{"compound": "OH-terminated amorphous SiO2 (4.1 OH nm⁻²)", "system": "etch step (*O)2Si(OH)2 + H2O(g) + NH3(g) → (*O)Si(OH)3 + *OH + NH3(g) (H2O breaking the Si-O back bond, with NH3 as the proton's relay; once the site has reacted with 1 H2O), Si site, reactant r(Si-O) = 1.61, 1.63, 1.63, 1.63 Å, rupture of the 1.63 Å bond, A_cell = 1.45 nm²", "method": "r2SCAN+rVV10", "remark": "one patch of a glass that a learned potential made; one site of one small amorphous model; the surface is metastable, as it has a lower form", "product Si-O bond length (new bond) [Å]": 1.64, "product O-H bond length (new bond) [Å]": 0.97}